Computed values

formula, system, functional, shortest Cl-W distance [Å], Bader charge of the Cl solute [e], "expansion normal to the boundary, relative to the clean one [Å]"
Σ17 (530)[001] symmetric tilt boundary in bcc tungsten containing chlorine impurities, "substitutional solute on the W site, 1.14 atoms nm⁻²", r²SCAN, 2.38, -0.85, -0.02